NbS2H (R3m, no. 160), ultrathin sheet, 3 layers | LDA | theoretical band gap 1.53 eV